DFT (PBEsol) predicts that the w-BN(112̄0) surface in P6₃mc (film thickness 6.4 Å) has an ionization potential of 6.5 eV.
DFT (PBEsol) predicts that a neutral Si antisite on the Rh site (Si_{Rh}) (11-fold site) in Rh₃Si₂ in P3̄m1 (30 atoms/cell) has a density of states within about 0.4 eV of the Fermi level of 0.293 states/eV per atom.